r2SCAN+rVV10//rev-vdW-DF2 predicts that CH3C(CH)C(CH2)CH3* + O* → CH3C(C)C(CH2)CH3* + OH* on Ru(0001) (remark: the same calculation in rev-vdW-DF2 missed its lab check) has an activation barrier from the separately adsorbed reactants of 1.57 eV. rev-vdW-DF2 gives CH2C(C)CH* + O* → CHC(C)CH* + OH* on Mo(111) (remark: this method missed its lab check) an activation barrier from the separately adsorbed reactants of 1.57 eV.